DFT results

At the RPBE on rescaled r²SCAN geometries level, interstitial H paired with F sitting off-centre in the Ru vacancy in Ru (P63/mmc, #194) (supercell of 96 sites, pair distance 3.98 Å, 1 shared host neighbour, F with 3 and H with 6 neighbouring Ru) (remark: not checked against measurements; may include binding to the vacancy beside F; the interaction reaches far, so further shells and periodic images may matter) shows a binding energy Eb (positive values indicate an attractive interaction) of -0.076 eV. According to ωB97X-D3(BJ), gaseous NbO(OH)(OiPr)2⁺ (doublet, cation of: hydroxodiisopropoxooxoniobium) has a length of the shortest bond between central Nb and ligand O of 1.685 Å, a max. central atom-ligand distance d(Nb-O) of 2.094 Å, a min ∠O-Nb-O of 102 degrees and a largest O–Nb–O bond angle of 113 degrees. According to RPBE ΔSCF on r²SCAN+rVV10 geometries, a surface Ti atom (bonded to 7 Si, and to O of the adsorbate; level with the adsorbate-free surface's top heavy atom; one of 2 alike) beside intact adsorbed Mo(CO)6 on TiSi2(001) (Strukturbericht C54, clean surface) (coverage 0.64 per nm²) (remark: its lab check passed, but had no case like this; the thin slab distorts; the surface is metastable, as it has a lower form; at best metastable, as a reacted form is lower) has a Ti 2p3/2 binding energy shift relative to the substrate peak of 0.62 eV. According to HSE, Ga_Mg–V_Mg in rock-salt MgO (charge 0, spin 1/2, about Cs symmetry, nucleus: O with 5 Mg at 2.13 to 2.23 Å, with the most spin) (remark: HSE06, which gave the structure, may spread the hole too far) has an isotropic ¹⁷O HFCC of -47.2 MHz, an axial component of the ¹⁷O hyperfine tensor, (A∥ − A_iso)/2 of -116 MHz, a nuclear quadrupole coupling constant of ¹⁷O of -14.5 MHz, a quadrupolar asymmetry parameter ηQ of 0.01, a net unpaired spin inside the atomic Voronoi polyhedron of 0.779 electrons and a s-orbital spin population in the atom's PAW sphere of 0.012 electrons. According to rev-vdW-DF2, atomic H coadsorbed with a pre-existing F adlayer (15.0 atoms nm⁻²) on Al-terminated Al3Ti(110) (1.4 nm² cell) (remark: the surface itself rearranges; the layer has a lower arrangement that the search missed; may include a further rebuilding of the surface) has a shortest adsorbate-to-substrate H–Ti bond distance of 1.79 Å and a shortest adsorbate-to-substrate H–Al bond distance of 1.80 Å. At the r²SCAN + T-matrix level, As_C in C (Fd-3m) (charge +1) (remark: not checked against measurements) shows a lowest-lying phonon scattering resonance frequency, phase-shift derived, sharp or broad of 9.3 THz. According to RPBE at r²SCAN's lattice, C_As–Te_As in zinc-blende AlAs (charge 0, Cs symmetry, local vibrational mode: the 2nd highest of 13 found about its light atoms) (remark: further local modes may be missing) has a vibrational wavenumber in the harmonic approximation using a cell with 64 sites and a single k point of 625 cm⁻¹. At the r²SCAN level, Mg_In–Sn_In in bixbyite In2O3 (charge 0, on the In site with 6 O at 2.13 to 2.23 Å and the In site with 6 O at 2.18 Å, atom: Mg with 6 O at 2.07 to 2.30 Å, part of the defect) shows a ground-state partial charge on magnesium from Bader analysis of 1.70 e.